Computed values

the reaction Ir(CH2CHCHCH2)(Cp)* + O* → Ir(cyclo[CCHCHCHCH])(CH2CHCHCH2)* + OH* on Ir(100)
functional: rev-vdW-DF2
C-H distance in the transition state (breaking bond): 1.36 Å
H-O distance in the transition state (forming bond): 1.45 Å
magnitude of the transition state's imaginary frequency (rigid slab): 994 cm-1
net Bader charge on the adsorbate in the transition state: -0.55 e
zero-point correction to the forward barrier: -0.14 eV

CH₃OH(a) → CH₂OH(a) + H(a) on the Mo(110) surface with a preadsorbed iodine density of 6.2 atoms/nm², slab cell with a surface area of 1.12 nm²
functional: rev-vdW-DF2
C-H distance in the transition state (breaking bond): 1.47 Å
magnitude of the transition state's imaginary frequency (rigid slab): 1101 cm-1
net Bader charge on the adsorbate in the transition state: -0.37 e
zero-point correction to the forward barrier: -0.16 eV

dissociation of adsorbed CHC(O)CHCO into adsorbed CC(O)CHCO and H on Rh(100)
functional: rev-vdW-DF2
C-H distance in the transition state (breaking bond): 1.46 Å
magnitude of the transition state's imaginary frequency (rigid slab): 535 cm-1
net Bader charge on the adsorbate in the transition state: -0.96 e
zero-point correction to the forward barrier: -0.14 eV

CH₃OH(a) → CH₂OH(a) + H(a) on Ru(0001) precovered with 2.9 trimethylenemethane/nm², 1.02 nm² cell, tmm: trimethylenemethane
functional: rev-vdW-DF2
C-H distance in the transition state (breaking bond): 1.46 Å
magnitude of the transition state's imaginary frequency (rigid slab): 945 cm-1
net Bader charge on the adsorbate in the transition state: -0.19 e
zero-point correction to the forward barrier: -0.15 eV

CH₃C(C)CH₃(ads) → CH₃C(C)CH₂(ads) + H(ads) on RuAl(110) with mixed Al/Ru termination
functional: rev-vdW-DF2
C-H distance in the transition state (breaking bond): 1.34 Å
magnitude of the transition state's imaginary frequency (rigid slab): 460 cm-1
net Bader charge on the adsorbate in the transition state: -0.77 e
zero-point correction to the forward barrier: -0.12 eV

dissociation of adsorbed CH₂CHCH₂ into adsorbed CH₂CCH₂ and H on Pt(111)
functional: rev-vdW-DF2
C-H distance in the transition state (breaking bond): 1.60 Å
magnitude of the transition state's imaginary frequency (rigid slab): 799 cm-1
net Bader charge on the adsorbate in the transition state: 0.08 e
zero-point correction to the forward barrier: -0.14 eV

HCN(ads) → CN(ads) + H(ads) on HfSi(210) (Si termination, b < c < a setting)
functional: rev-vdW-DF2
C-H distance in the transition state (breaking bond): 1.44 Å
magnitude of the transition state's imaginary frequency (rigid slab): 846 cm-1
net Bader charge on the adsorbate in the transition state: -1.15 e
zero-point correction to the forward barrier: -0.14 eV

CH₃CH₂CH₂(ads) → CH₃CH₂CH(ads) + H(ads) on Ti₅Si₃(0001) with mixed Si/Ti termination
functional: rev-vdW-DF2
remark: the program warned about an electronic state; the barrier may be too low, as DFT didn't follow the whole path
C-H distance in the transition state (breaking bond): 1.95 Å
magnitude of the transition state's imaginary frequency (rigid slab): 565 cm-1
zero-point correction to the forward barrier: -0.18 eV